Calculated properties

We ran r2SCAN+U on Ca₃Mn(SO₄)₂(OH)₆·3H₂O (space group P6₃/mmc) and found that its valence-band separation Ev1 − Ev2 within the VBM spin channel is 0.00 eV.
When ZnYFrPo₃ (space group Cmcm) is calculated with r2SCAN+rVV10, the distance between the nearest zinc and polonium atoms is 2.73 Å, the distance between the nearest yttrium and polonium atoms is 3.14 Å and the distance between the nearest francium and polonium atoms is 3.94 Å.
We ran r2SCAN on SnAl₂Y₂ (space group P4/mbm) and found that its bare conduction-electron plasma energy Ep is 3.11 eV, its minimum principal-axis bare plasma energy ħω_p,min is 2.67 eV, its energy of the lowest plasmon mode is 13.82 eV, its Q_LSP (−ε′/ε″) at 633 nm is 0.08, its solar absorptance of an opaque sample is 41 % and its visible light transmittance of a 10 nm film is 22 %.
When Ca2Pd3 (space group Immm) is calculated with r2SCAN, the atomic volume is 21 Å³/atom.